Computed values

Formula  Symmetry  Case  Theory  Remark  Result
ScZrSe3  P-6c2  -  hybrid DFT (HSE06)  -  calculated band gap 0.0 eV
MgAg2TeSe4  Imma  (110) slab, 5.6 Å film  BLYP  -  ionization potential 4.6 eV
Rb2AgCuBr4Cl2  I4/mmm  S substituting for Cl (SCl), 1 in 8  r2SCANh  doubtful  calculated largest spacing between adjacent energy levels near the Fermi level 0.408 eV; calculated highest occupied to lowest unoccupied eigenvalue gap 0.408 eV; net magnetic moment of the simulation cell (spin only) 3 μB; maximum spin magnetic moment on a single atom 0.533 μB
Ba2V5O9  P4/mmm  N substituting for O (site 4 of 4), 1 in 18  DFT-PBEsol  -  DOS within ~0.4 eV of E_F 0.379 states/eV per atom
face-centered cubic Zr  -  Hf at a substitutional site (HfZr), 1 in 27  hybrid DFT (HSE06)  -  substitutional energy 0.1 eV
SnCo3Ge2  P6/mmm  neutral Co-on-Sn antisite, 36-atom cell, from the pure elements  optB86b-vdW  doubtful: it includes the strain energy of another functional's geometry  E_form 2.2 eV
Sb2S3  P-1  isolated sheet, 2 layers  rVV10  -  conduction band minimum below the vacuum level 3.7 eV
SrRuNiO6  P312  (11-20) slab, 10.0 Å film  DFT (r2SCAN)  -  ionization potential 6.1 eV
D024 TiPd3  -  Au substituting for Ti (AuTi) (site 2 of 2), 1 in 12  vdW-DF-cx  -  DOS within ~0.4 eV of E_F 0.432 states/eV per atom
Mn5B2Ge  Fmmm  -  DFT (r2SCAN)  -  lattice constant a 7.983 angstrom; unit-cell edge length b 7.984 angstrom; c-axis length 10.76 angstrom
Cu3AgSi2S2Se4  P1  -  MS0  -  calculated band gap 1.1 eV
Sr2Pt3PdAl4  P-4m2  neutral Pt vacancy (VPt) (4-fold site), 30-atom cell, from the pure elements  hybrid DFT (HSE06)  doubtful: it includes the strain energy of another functional's geometry  E_form 2.6 eV
ordered Cd0.25Zn0.75S0.75Se0.25  Cm  (010) slab, 9.8 Å film  r2SCAN+SOC  doubtful: it includes the strain energy of another functional's geometry  γ_surf 0.4 J/m2
Au4In5Sn3  Fmm2  neutral Au vacancy (VAu), 24-atom cell, from the pure elements  DFT-PBEsol  -  E_form 1.1 eV
Hf4NiAl  P4/mcc  neutral Ni on the Al site (NiAl), 24-atom cell  DFT (r2SCAN)  -  average outward relaxation of the first-neighbor shell around the defect -0.053 angstrom; largest displacement of a host atom 0.059 angstrom
Sc3ZnN2  P63/mmc  Al substituting for Zn, 1 in 8  DFT-PBEsol  -  substitutional energy -0.5 eV
Co2NiPtB4  Cm  -  PET-OMat-S (machine-learned potential)  doubtful: the cell and its end members may not have kept one structure  mixing energy relative to CoNiB2 and CoPtB2 in the C2/m structure 11.02 meV/atom
IrCuB  Fdd2  neutral Ir-on-B antisite, 24-atom cell, from the pure elements  PET-OMat-S (machine-learned potential)  -  E_form 4.2 eV
FeCo2Ni4  R3m  -  DFT-PBEsol  -  V/N 10 Å³/atom
NbMoS3Se  P1  -  PBEsol+DMFT  -  calculated band gap 0.0 eV
RuRh2Co  R-3m  (11-20) slab, 7.9 Å film  vdW-DF  doubtful: it includes the strain energy of another functional's geometry  γ_surf 2.3 J/m2
ordered W0.625Mo0.375  P4/mmm  -  DFT-PBEsol  -  V/N 16 Å³/atom
Cu2MoSe4  I-42m  isolated sheet, 3 layers  optPBE-vdW  -  conduction band minimum below the vacuum level 4.5 eV
Ga3NPSb  C2  -  r2SCAN+SOC  -  DOS within ~0.4 eV of E_F 0.188 states/eV per atom
MoP  P63/mmc  neutral Mo on the P site (MoP), under +1% of biaxial strain in the (0001) plane, 36-atom cell, P-rich  PET-OMAD-S (machine-learned potential)  -  E_form 5.9 eV
Hf6Zr2C4N  C2/m  -  BEEF-vdW  doubtful: the average over energy may be far from the value at the Fermi level itself, and can even change the other way  DOS within ~0.4 eV of E_F 0.364 states/eV per atom
ordered CdSn0.5Si0.5P2  I-4  (100) slab, 11.5 Å film  DFT (r2SCAN)  -  ionization potential 5.2 eV
Ba2AgZn4Ge3  P-4m2  neutral Zn vacancy (VZn) (site 2 of 3), 40-atom cell  DFT (r2SCAN)  -  average outward relaxation of the first-neighbor shell around the defect 0.044 angstrom; largest displacement of a host atom 0.069 angstrom
2H-ScCuO2  P63/mmc  Si substituting for O (SiO), 1 in 16  MACE-MPA-0 (machine-learned potential)  -  substitutional energy 6.3 eV
Ti2SnPtS8  P3m1  neutral Pt on the Ti site (PtTi) (site 1 of 2), 36-atom cell  rev-vdW-DF2  -  calculated highest occupied to lowest unoccupied eigenvalue gap 0.174 eV
ordered CsK0.5Rb0.5HgTe  P4222  -  DFT-PBEsol  -  m_e* 0.49 mₑ
Nb2VO6  P42/mnm  neutral Nb vacancy, 36-atom cell  HSEsol  not the ground state  net magnetic moment of the simulation cell (spin only) 7 μB; maximum spin magnetic moment on a single atom 1.640 μB